First-principles data

We ran PBE on rhombohedral ZnZrF6 (space group No. 148) and found that its mass per unit volume is 3.38 g/cc, its energy above the lowest-energy combination of other phases is -40 meV per atom and its cohesive energy of the solid is 5.00 eV per atom.